First-principles data

Q: What does r²SCAN give for an O atom (bonded to 2 In and 2 Zn at 1.93 to 2.32 Å) in amorphous In-Zn-O with In:Zn = 2:1 (defect-free, quenched sample 7) (remark: such values missed their lab check; a learned potential made the glass)?
A: The oxygen-17 quadrupolar coupling C_Q is -3.41 MHz and the electric field gradient asymmetry parameter is 0.48.

Q: What does HSE06 on r²SCAN geometries give for an O atom (bonded to 2 Ga and 1 Zn; 3.55 Å from the defect) at an O vacancy (charge +2; the missing O was bonded to 2 Ga and 1 Zn; nearest metals Ga at 1.9 Å, Ga at 2.1 Å, Zn at 2.5 Å, Ga at 3.4 Å and Ga at 3.5 Å) in amorphous Ga-Zn-O with Ga:Zn = 2:1 (remark: such values missed their lab check; a learned potential made the glass; the sign means little, as η is near 1)?
A: The oxygen-17 quadrupolar coupling C_Q is -3.35 MHz.

Q: What does LAK on r²SCAN geometries give for an O atom (bonded to 1 In, 1 Ga and 1 Zn; 3.08 Å from the defect) at an O vacancy (charge +2; the missing O was bonded to 2 In and 1 Ga; nearest metals Ga at 2.3 Å, In at 2.5 Å, Zn at 2.6 Å, In at 2.9 Å and Zn at 3.2 Å) in amorphous InGaZnO4 (cooled at 3 K/ps) (remark: such values missed their lab check; a learned potential made the glass; includes a lasting rearrangement of the glass)?
A: The oxygen-17 quadrupolar coupling C_Q is 3.98 MHz.

Q: What does r²SCAN give for an O atom (bonded to 1 In and 2 Ga at 1.91 to 2.12 Å) in amorphous In-Ga-Zn oxide (In:Ga:Zn = 1:4:1) (defect-free, quenched sample 8) (remark: such values missed their lab check; a learned potential made the glass)?
A: The oxygen-17 quadrupolar coupling C_Q is 3.62 MHz and the electric field gradient asymmetry parameter is 0.53.

Q: What does r²SCAN give for an O atom (bonded to 1 Ga and 2 Zn at 1.80 to 1.92 Å) in amorphous In-Ga-Zn oxide (In:Ga:Zn = 1:1:2) (defect-free, quenched sample 8) (remark: such values missed their lab check; a learned potential made the glass)?
A: The oxygen-17 quadrupolar coupling C_Q is 4.77 MHz and the electric field gradient asymmetry parameter is 0.34.

Q: What does r²SCAN give for an O atom (neighbours Ga at 1.84 Å (which has 5 O), Ga at 1.94 Å (5 O), Ga at 2.16 Å (4 O); 2.45 Å from the defect) at an O vacancy holding two H (charge 0; as two H on metals; the missing O was bonded to 3 Ga; nearest metals Ga at 1.9 Å, Ga at 2.3 Å, Ga at 2.7 Å, Ga at 3.0 Å and Ga at 3.3 Å) in amorphous In-Ga oxide (In:Ga = 1:2) (remark: such values missed their lab check; a learned potential made the glass; includes a lasting rearrangement of the glass)?
A: The oxygen-17 quadrupolar coupling C_Q is 4.72 MHz and the electric field gradient asymmetry parameter is 0.44.

Q: What does LAK on r²SCAN geometries give for an O atom (bonded to 1 In and 2 Ga; 2.80 Å from the defect) at an O vacancy holding one H (charge +1; as H on metal; the missing O was bonded to 1 In and 2 Ga; nearest metals Ga at 1.8 Å, In at 2.2 Å, Ga at 2.5 Å, Ga at 3.4 Å and Ga at 3.8 Å) in amorphous InGaZnO_x (In/Ga/Zn molar ratio 2/3/1) (remark: such values missed their lab check; a learned potential made the glass)?
A: The oxygen-17 quadrupolar coupling C_Q is 4.02 MHz.

Task: estimate the LAK on r²SCAN geometries result for an O atom (bonded to 1 In and 2 Ga; 3.13 Å from the defect) at interstitial H (charge +1; as a hydroxyl; nearest metals Ga at 2.5 Å, In at 2.6 Å, Ga at 2.6 Å, In at 2.6 Å and Ga at 2.7 Å) in amorphous In-Ga oxide (In:Ga = 1:5) (remark: such values missed their lab check; a learned potential made the glass).
Answer: oxygen-17 quadrupolar coupling C_Q 4.31 MHz

Task: estimate the r²SCAN result for an O atom (bonded to 3 Ga; 2.89 Å from the defect) at an O vacancy holding two H (charge 0; as two H on metals; the missing O was bonded to 3 Ga; nearest metals Ga at 1.6 Å, Ga at 2.0 Å, Ga at 2.1 Å, Ga at 3.0 Å and Ga at 3.6 Å) in glassy Ga2O3 (remark: such values missed their lab check; a learned potential made the glass).
Answer: oxygen-17 quadrupolar coupling C_Q 4.76 MHz and electric field gradient asymmetry parameter 0.61

Task: estimate the HSE06 on r²SCAN geometries result for an O atom (bonded to 4 In at 2.17 to 2.30 Å) in amorphous In-Zn oxide (In:Zn = 5:1) (defect-free, quenched sample 6) (remark: such values missed their lab check; a learned potential made the glass).
Answer: oxygen-17 quadrupolar coupling C_Q 3.71 MHz

Task: estimate the LAK on r²SCAN geometries result for an O atom (of a hydroxyl; neighbours Ga at 1.97 Å (which has 5 O), In at 2.13 Å (4 O), In at 2.60 Å (6 O); H at 0.988 Å; 0.99 Å from the defect) at interstitial H (charge +1; as a hydroxyl; nearest metals Ga at 2.5 Å, In at 2.6 Å, In at 2.9 Å, In at 3.0 Å and In at 3.1 Å) in amorphous In-Ga-O with In:Ga = 3:1 (remark: such values missed their lab check; a learned potential made the glass; the sign means little, as η is near 1).
Answer: oxygen-17 quadrupolar coupling C_Q -5.50 MHz and electric field gradient asymmetry parameter 0.80

Q: What does LAK on r²SCAN geometries give for an O atom (bonded to 3 In and 1 Ga; 3.02 Å from the defect) at an O vacancy (charge +2; the missing O was bonded to 2 In and 1 Ga; nearest metals In at 1.9 Å, In at 2.3 Å, Ga at 2.6 Å, Ga at 3.1 Å and In at 3.2 Å) in amorphous In-Ga-O with In:Ga = 1:1 (remark: such values missed their lab check; a learned potential made the glass)?
A: The oxygen-17 quadrupolar coupling C_Q is 2.76 MHz.

Q: What does r²SCAN give for an O atom (bonded to 3 In; 2.97 Å from the defect) at an O vacancy (charge 0; the missing O was bonded to 1 In, 1 Ga and 1 Zn; nearest metals Zn at 1.5 Å, Ga at 1.7 Å, In at 2.5 Å, In at 3.1 Å and Ga at 3.4 Å) in amorphous InGaZnO_x (In/Ga/Zn molar ratio 3/2/1) (remark: such values missed their lab check; a learned potential made the glass)?
A: The oxygen-17 quadrupolar coupling C_Q is 5.61 MHz and the electric field gradient asymmetry parameter is 0.63.

Task: estimate the LAK on r²SCAN geometries result for an O atom (bonded to 1 Ga and 2 Zn; to 1 Ga and 3 Zn without the defect; 3.01 Å from the defect) at an O vacancy (charge +2; the missing O was bonded to 2 Ga and 1 Zn; nearest metals Zn at 2.3 Å, Ga at 2.9 Å, Ga at 2.9 Å, Zn at 3.0 Å and Zn at 3.2 Å) in amorphous Ga-Zn oxide (Ga:Zn = 1:5) (remark: such values missed their lab check; a learned potential made the glass; includes a lasting rearrangement of the glass).
Answer: oxygen-17 quadrupolar coupling C_Q 3.95 MHz

Q: What does LAK on r²SCAN geometries give for an O atom (bonded to 3 Ga; 3.75 Å from the defect) at an O vacancy holding two H (charge 0; as two H on metals; the missing O was bonded to 3 Ga; nearest metals Ga at 1.7 Å, Ga at 1.9 Å, Ga at 2.1 Å, Zn at 2.9 Å and Ga at 3.0 Å) in amorphous Ga-Zn-O with Ga:Zn = 5:1 (remark: such values missed their lab check; a learned potential made the glass)?
A: The oxygen-17 quadrupolar coupling C_Q is 4.88 MHz.

Task: estimate the r²SCAN result for an O atom (bonded to 2 Ga and 2 Zn; 2.72 Å from the defect) at interstitial H (charge +1; as a hydroxyl; nearest metals Zn at 2.4 Å, Ga at 2.5 Å, In at 2.7 Å, Zn at 2.8 Å and Zn at 2.9 Å) in amorphous In-Ga-Zn oxide (In:Ga:Zn = 1:2:1) (remark: such values missed their lab check; a learned potential made the glass).
Answer: oxygen-17 quadrupolar coupling C_Q 2.29 MHz and electric field gradient asymmetry parameter 0.59